- thermal ALD of iridium films on the Ir(111) substrate from the amidinate [Ir(Me-amd)(CO)₂] with consecutive O₂ and H₂ steps, doses: 10 Pa for 2 s then 100 Pa for 10 s then 100 Pa for 10 s, with 5 s purges, Me-amd: N,N'-dimethylacetamidinate: a mean-field microkinetic model on optB88-vdW//rev-vdW-DF2 (worse than guessing on published processes) (remark: this model missed its lab check; the model has no sink for the precursor's carbon, so any that stays limits growth; self-limited growth; not yet steady) net Ir loading per cycle at T = 100 °C 0.18 atoms/nm²